{"compound": "InGa₂Al₂Sb₅", "space_group": "R3m", "system": "(11-20) facet, 8.9 Å thick film", "method": "PBE+D4", "electron affinity [eV]": 3.94}
{"compound": "Mg₃ZnO₄", "space_group": "R-3m", "system": "(11-20) facet, 6.0 Å thick film", "method": "GGA-PBEsol", "electron affinity [eV]": 3.33}
{"compound": "Bi₂Sb₂SeTe₅", "system": "two-dimensional crystal", "method": "GGA-PBEsol", "electron affinity [eV]": 4.50}
{"compound": "CdZnSeTe", "space_group": "R3m", "system": "(11-20) surface, 12.7 Å film", "method": "GGA-PBE", "electron affinity [eV]": 3.94}
{"compound": "Sn₂SiGeSe₄S₄", "system": "two-dimensional crystal", "method": "HSE06@PBE", "electron affinity [eV]": 5.55}
{"compound": "Mg₂ZnO₃", "space_group": "Immm", "system": "(0 0 1) facet, 18.1 Å thick film", "method": "GGA-PBEsol", "electron affinity [eV]": 2.99}
{"compound": "1T-HfSe2", "space_group": "P-3m1", "system": "sheet, 3 layers", "method": "HSE06@PBE", "electron affinity [eV]": 4.72}
{"compound": "TiSnS₄", "space_group": "Imma", "system": "(1 1 0) facet, 5.1 Å thick film", "method": "GGA-PBE", "electron affinity [eV]": 5.17}
{"compound": "SnSiO4", "space_group": "Cmmm", "system": "(010) surface, 6.4 Å film", "method": "GGA-PBEsol", "electron affinity [eV]": 5.94}
{"compound": "C2/c FeSiO₃ clinopyroxene", "system": "(0 0 1) facet, 5.0 Å thick film", "method": "DFT-LDA", "electron affinity [eV]": 5.20}
{"compound": "GeSi₃", "space_group": "C2", "system": "(1 0 0) facet, d_slab = 6.7 Å, hydrogen termination", "method": "r2SCAN meta-GGA", "electron affinity [eV]": 3.58}
{"compound": "BiSbSeTe₂", "space_group": "C2/m", "system": "two-dimensional crystal, N = 2 layers", "method": "DFT-LDA", "electron affinity [eV]": 4.81}
{"compound": "wurtzite GaAs", "space_group": "P6₃mc", "system": "(11-20) facet, 6.0 Å thick film", "method": "GGA-PBEsol", "electron affinity [eV]": 4.53, "experiment": "GaAs (F-43m): electron affinity = 4.07 eV (p-type)"}
{"compound": "AlTaO₄", "space_group": "C2/m", "system": "(0 0 1) facet, 12.3 Å thick film", "method": "GGA-PBEsol", "electron affinity [eV]": 3.05}
{"compound": "CdZnS2", "space_group": "P3m1", "system": "(11-20) surface, 7.9 Å film", "method": "HSE06+D3(BJ)", "electron affinity [eV]": 3.48}
{"compound": "KYS₂", "space_group": "R-3m", "system": "(11-20) facet, 8.1 Å thick film", "method": "HSE06@PBE", "electron affinity [eV]": 1.72}
{"compound": "Pb2TeS", "space_group": "R-3m", "system": "(11-20) surface, 4.4 Å film", "method": "GGA-PBEsol", "electron affinity [eV]": 3.37}
{"compound": "Na3PS4", "system": "(001) film, about 14 Å thick (on the ordered crystal's own axes)", "method": "GGA-PBE", "electron affinity [eV]": 3.36}
{"compound": "InGaS₂", "space_group": "R3m", "system": "two-dimensional crystal, N = 4 layers", "method": "DFT-LDA", "remark": "doubtful", "electron affinity [eV]": 5.66}
{"compound": "In₂Ga₃PAs₄", "space_group": "R3m", "system": "(11-20) facet, 8.2 Å thick film", "method": "HSE06+D3(BJ)", "electron affinity [eV]": 3.64}
{"compound": "AlGaPAs", "space_group": "Pmc2₁", "system": "(0 1 0) facet, 13.6 Å thick film", "method": "HSE06@PBE", "electron affinity [eV]": 3.85}
{"compound": "WMoO₆", "space_group": "Pmn2₁", "system": "two-dimensional crystal, N = 2 layers", "method": "HSE06@PBE", "electron affinity [eV]": 7.15}
{"compound": "wolframite-type ScTaO4", "space_group": "P2/c", "system": "(010) surface, 17.0 Å film", "method": "B3LYP", "electron affinity [eV]": 2.24}
{"compound": "PbCdTe₂", "space_group": "R3m", "system": "two-dimensional crystal, N = 3 layers", "method": "DFT-LDA", "remark": "doubtful", "electron affinity [eV]": 4.41}
{"compound": "WMoSe₃Te", "space_group": "C2/m", "system": "two-dimensional crystal, N = 2 layers", "method": "r2SCAN meta-GGA", "electron affinity [eV]": 3.66}
{"compound": "W₂Mo₂S₅Se₃", "space_group": "Cm", "system": "two-dimensional crystal, 1-layer slab", "method": "DFT-LDA", "remark": "doubtful", "electron affinity [eV]": 3.98}
{"compound": "cubic BaF2", "space_group": "Fm-3m", "system": "(111) surface, 7.2 Å film", "method": "GGA-PBE", "electron affinity [eV]": 1.19}
{"compound": "alpha-Bi2O3", "space_group": "P21/c", "system": "(010) surface, 4.0 Å film", "method": "GGA-PBEsol", "electron affinity [eV]": 2.27}
{"compound": "Ga2AlBAs4", "space_group": "P3m1", "system": "(11-20) surface, 5.8 Å film", "method": "r2SCAN meta-GGA", "electron affinity [eV]": 4.87}
{"compound": "NaBiTe2", "space_group": "R-3m", "system": "(11-20) surface, 9.0 Å film", "method": "AM05", "electron affinity [eV]": 3.62}
{"compound": "PbS₂", "space_group": "I4/mcm", "system": "(1 0 0) facet, 12.1 Å thick film", "method": "GGA-PBEsol", "electron affinity [eV]": 4.39}
{"compound": "triclinic RuP₄", "system": "(0 0 1) facet, 11.7 Å thick film", "method": "GGA-PBE", "electron affinity [eV]": 4.72}